{"compound": "CsKH6GeO6", "space_group": "R3", "method": "HSE06@PBE", "calculated Eg^dir [eV]": 5.868}